Computed values

Crystal & Case & Method & Remark & Thermochemical threshold energy at 0 K [eV] \\
\hline
ionizing collision of an electron with a free CrOCl3 molecule producing CrOCl2 + Cl⁺ + 2e & - & r2SCAN-D4//ωB97X-D3(BJ) & not checked against measurements & 15.76 \\
the gas-phase dissociative electron attachment e⁻ + CF3SO3H → CF2SO2OH⁻ + F & parent molecule: trifluoromethanesulfonic acid & r2SCAN-D4//ωB97X-D3(BJ) & not checked against measurements & 2.76 \\
gas-phase dissociative ionization e⁻ + [AlMe2Cl]2 → AlMe2Cl⁺ + AlMe2Cl + 2 e⁻ & - & B2GP-PLYP-D3(BJ)//ωB97X-D3(BJ) & not checked against measurements & 10.78 \\
gas-phase dissociative ionization e⁻ + Ta(NEt)H3 → Ta(NEt)H2 + H⁺ + 2 e⁻ & - & CCSD(T)//ωB97X-D3(BJ) & not checked against measurements & 17.03 \\
the gas-phase dissociative ionization e⁻ + Ge(OMe)4 → Ge(OMe)3 + OCH3⁺ (rearranged) + 2 e⁻ & - & B2GP-PLYP-D3(BJ)//ωB97X-D3(BJ) & not checked against measurements & 11.09 \\
gas-phase dissociative electron attachment e⁻ + RuCpCl(CO)2 → RuCl(CO)2 + Cp⁻ & - & B2GP-PLYP-D3(BJ)//ωB97X-D3(BJ) & not checked against measurements & 1.93 \\
Ru⁻ formation via the gas-phase ion-pair process Ru(C6H6) + e → Ru⁻ + C6H6⁺ + e & - & CCSD(T)//ωB97X-D3(BJ) & not checked against measurements; some of this molecule's thresholds have a large triples correction; an atom's spin-orbit lowering may be too small & 10.25 \\
the gas-phase dissociative electron attachment e⁻ + ReOCl3 → ReOCl2⁻ + Cl & - & CCSD(T)//ωB97X-D3(BJ) & not checked against measurements; some of this molecule's thresholds have a large triples correction & 0.95 \\
dissociative ionization of gas-phase SbFBr2 by electron impact to give SbFBr⁺ + Br + 2e⁻ & - & CCSD(T)//ωB97X-D3(BJ) & not checked against measurements & 11.14 \\
gas-phase ion-pair formation e⁻ + Zr(NMe2)(OH)2 → Zr(OH)2⁺ + NMe2⁻ + e⁻ & - & PBE0-D3(BJ)//ωB97X-D3(BJ) & not checked against measurements & 9.65 \\
the gas-phase dissociative electron attachment e⁻ + SiCl3(OH) → SiCl2(OH) + Cl⁻ & - & CCSD(T)//ωB97X-D3(BJ) & not checked against measurements & 1.29 \\
the gas-phase dissociative ionization e⁻ + PI3 → PI2⁺ + I + 2 e⁻ & - & ωB97M-V//ωB97X-D3(BJ) & not checked against measurements & 9.93 \\
gas-phase dipolar dissociation e⁻ + Sn(OAc) → Sn⁺ + OAc⁻ + e⁻ & - & CCSD(T)//ωB97X-D3(BJ) & not checked against measurements & 7.98 \\
gas-phase dissociative electron attachment e⁻ + WMe6 → WMe5 + CH3⁻ & - & r2SCAN-D4//ωB97X-D3(BJ) & not checked against measurements & 1.50 \\
gas-phase ion-pair formation e⁻ + AlH(vinyl) → Al(vinyl)⁺ + H⁻ + e⁻ & - & ωB97M-V//ωB97X-D3(BJ) & not checked against measurements & 8.87 \\
gas-phase dissociative ionization e⁻ + InMe(NH2) → In(NH2) + CH3⁺ + 2 e⁻ & - & r2SCAN-D4//ωB97X-D3(BJ) & not checked against measurements & 10.91 \\